Simulation summary

Crystal & Symmetry & Theory & E_f [eV atom⁻¹] \\
\hline
HfMnAl2 & P4/mmm, no. 123 & r2SCAN & -0.4 \\
Sc4HfIr5 & P4/mmm, no. 123 & r2SCAN & -1.1 \\
K3Ce3CrS8 & R-3m, no. 166 & r2SCAN+rVV10 & -1.8 \\
LaNiPdSb2 & P4/nmm & r2SCAN & -0.9 \\
ScPt12Sn3 & P4/mmm, no. 123 & r2SCAN & -0.6 \\
BaSm2Ti3O10 & Cmcm, no. 63 & r2SCAN & -3.5 \\
Cs4Sr3Br10 & I4/mmm, no. 139 & r2SCAN+rVV10 & -2.2 \\
Sr2Rh3Sb & P63/mmc, no. 194 & r2SCAN & -0.5 \\
Ba4FeTi2O10 & Cmce, no. 64 & r2SCAN+U & -3.0 \\
CaLaIrCu & Amm2, no. 38 & r2SCAN & -0.5 \\
K2PbVCl6 & P-1, no. 2 & r2SCAN+U+rVV10 & -1.8 \\
Sr3Ga3Al2 & Cmcm, no. 63 & r2SCAN & -0.5 \\